First-principles data

Task: estimate the GGA-PBE result for YCr(BO3)2 (R-3).
Answer: net spin moment 0.00 μB per atom